First-principles data

Compound	Symmetry	Case	Theory	Remark	Result
Re single atom on freestanding graphene with a V6 hole (one C6 ring removed) edged by 6 substitutional O atoms	-	-	r2SCAN+rVV10	this method missed its lab check; a second code binds it more weakly; a lower state that displaces an atom of the sheet isn't counted	binding energy (at its deepest site, against the free atom, positive if bound) 2.34 eV
Hf single atom on freestanding graphene with a V6 hole (one C6 ring removed) edged by 6 substitutional O atoms	-	-	rev-vdW-DF2 on r2SCAN+rVV10 geometries	the same calculation in r2SCAN+rVV10 missed its lab check; a lower state that displaces an atom of the sheet isn't counted	binding energy (at its deepest site, against the free atom, positive if bound) 5.19 eV; energy relative to an adatom on the pristine sheet (at its deepest site) -3.57 eV
one Sr atom on free-standing graphene with a Stone-Wales defect	-	-	HSE06+rVV10 on r2SCAN+rVV10 geometries	the same calculation in r2SCAN+rVV10 missed its lab check	binding energy (at its deepest site, against the free atom, positive if bound) 2.22 eV; energy relative to the free atom (at the transition state for passing through) 8.78 eV; energy relative to an adatom on the pristine sheet (at its deepest site) -1.21 eV; energy relative to an adatom on the pristine sheet (at the transition state for passing through) 9.80 eV
one cesium atom on an unsupported 1H-MoS2 monolayer with two neighbouring columns of sulfur removed	-	-	rev-vdW-DF2 on r2SCAN+rVV10 geometries	the same calculation in r2SCAN+rVV10 missed its lab check	binding energy (at its deepest site, against the free atom, positive if bound) 3.17 eV; energy relative to the free atom (at the transition state for passing through) 2.64 eV; energy relative to an adatom on the pristine sheet (at its deepest site) -1.32 eV; energy relative to an adatom on the pristine sheet (at the transition state for passing through) 4.48 eV
one Rh atom on a free-standing pristine HfSe2 monolayer with the octahedral 1T structure	-	-	HSE06+rVV10 on r2SCAN+rVV10 geometries	the same calculation in r2SCAN+rVV10 missed its lab check	binding energy (at its deepest site, against the free atom, positive if bound) 3.82 eV
RuAl	Pm-3m	O-O pair (interstitial O), CsCl type structure, 108-site supercell, 2.38 Å apart, sharing 1 host neighbour, each O beside 2 Al and 2 Ru	PBEsol on rescaled r2SCAN geometries	not checked against measurements; the interaction reaches far, so further shells and periodic images may matter	binding energy (positive if they attract) -0.281 eV
one yttrium atom on a free-standing, defect-free graphene sheet	-	-	r2SCAN+rVV10	this method missed its lab check	binding energy (at its deepest site, against the free atom, positive if bound) 1.75 eV; energy relative to the free atom (at the transition state for passing through) 7.08 eV; energy relative to bulk Y (at its deepest site) 2.59 eV; energy relative to bulk Y (at the transition state for passing through) 11.42 eV
Ti adatom on a free-standing 1H-MoS2 monolayer with a V_S2 column vacancy (top and bottom S of the same column missing)	-	-	RPBE on r2SCAN+rVV10 geometries	the same calculation in r2SCAN+rVV10 missed its lab check	binding energy (at its deepest site, against the free atom, positive if bound) 4.45 eV; energy relative to the free atom (at the transition state for passing through) -0.67 eV; energy relative to an adatom on the pristine sheet (at its deepest site) -2.37 eV; energy relative to an adatom on the pristine sheet (at the transition state for passing through) 1.42 eV
single Cd adatom on freestanding single-layer h-BN with an B-centred tetravacancy (central B and its three neighbours removed)	-	-	r2SCAN+rVV10	this method missed its lab check	binding energy (at its deepest site, against the free atom, positive if bound) 0.26 eV; energy relative to the free atom (at the transition state for passing through) 2.12 eV; energy relative to bulk Cd (at its deepest site) 1.07 eV; energy relative to bulk Cd (at the transition state for passing through) 3.44 eV; energy relative to an adatom on the pristine sheet (at its deepest site) -0.08 eV; energy relative to an adatom on the pristine sheet (at the transition state for passing through) 2.29 eV
individual K atom on a free-standing 1H-WS2 membrane with a hole of one W atom and the six S atoms bonded to it	-	-	rev-vdW-DF2 on r2SCAN+rVV10 geometries	the same calculation in r2SCAN+rVV10 missed its lab check; the empty opening is metastable	binding energy (at its deepest site, against the free atom, positive if bound) 3.35 eV; energy relative to the free atom (at the transition state for passing through) -2.08 eV; energy relative to an adatom on the pristine sheet (at its deepest site) -2.17 eV; energy relative to an adatom on the pristine sheet (at the transition state for passing through) -0.91 eV
isolated Al atom on substrate-free 1T-PtS2 single layer with a cross-layer S vacancy pair on nearest-neighbour top and bottom sites	-	-	HSE06+rVV10 on r2SCAN+rVV10 geometries	the same calculation in r2SCAN+rVV10 missed its lab check; the empty opening is metastable; a lower state that displaces an atom of the sheet isn't counted	binding energy (at its deepest site, against the free atom, positive if bound) 5.45 eV; energy relative to an adatom on the pristine sheet (at its deepest site) -3.78 eV
Au adatom on monolayer 1H-MoS2 (free-standing, one S vacancy in the upper face) under 6% biaxial tension	-	-	HSE06+rVV10 on r2SCAN+rVV10 geometries	the same calculation in r2SCAN+rVV10 missed its lab check	binding energy (at its deepest site, against the free atom, positive if bound) 3.57 eV; energy relative to an adatom on the pristine sheet (at its deepest site) -2.47 eV
Mo single atom on a free-standing 1H-TaS2 monolayer with a single O-for-S substitution in the top S layer	-	-	r2SCAN+rVV10 on rev-vdW-DF2 geometries	this method missed its lab check; noisy, as this method makes the sheet falsely magnetic	binding energy (at its deepest site, against the free atom, positive if bound) 4.74 eV; energy relative to the free atom (at the transition state for passing through) -1.69 eV; energy relative to an adatom on the pristine sheet (at its deepest site) -0.93 eV; energy relative to an adatom on the pristine sheet (at the transition state for passing through) 2.12 eV
one Ta atom on a free-standing trigonal-prismatic (1H) WSe2 monolayer missing two adjacent Se atoms from its upper face	-	-	HSE06+rVV10 on r2SCAN+rVV10 geometries	the same calculation in r2SCAN+rVV10 missed its lab check	binding energy (at its deepest site, against the free atom, positive if bound) 7.05 eV; energy relative to the free atom (at the transition state for passing through) -2.05 eV; energy relative to an adatom on the pristine sheet (at its deepest site) -5.19 eV; energy relative to an adatom on the pristine sheet (at the transition state for passing through) -0.20 eV
one Sn atom on a free-standing trigonal-prismatic (1H) WSe2 monolayer missing two adjacent Se atoms from its upper face	-	-	RPBE on r2SCAN+rVV10 geometries	the same calculation in r2SCAN+rVV10 missed its lab check	binding energy (at its deepest site, against the free atom, positive if bound) 2.36 eV; energy relative to the free atom (at the transition state for passing through) 2.44 eV; energy relative to an adatom on the pristine sheet (at its deepest site) -1.90 eV; energy relative to an adatom on the pristine sheet (at the transition state for passing through) 2.90 eV
one Ca atom on a free-standing 1H-WSe2 sheet with an isolated W vacancy	-	-	RPBE on r2SCAN+rVV10 geometries	the same calculation in r2SCAN+rVV10 missed its lab check	binding energy (at its deepest site, against the free atom, positive if bound) 4.72 eV; energy relative to the free atom (at the transition state for passing through) -2.45 eV; energy relative to an adatom on the pristine sheet (at its deepest site) -4.66 eV; energy relative to an adatom on the pristine sheet (at the transition state for passing through) -2.40 eV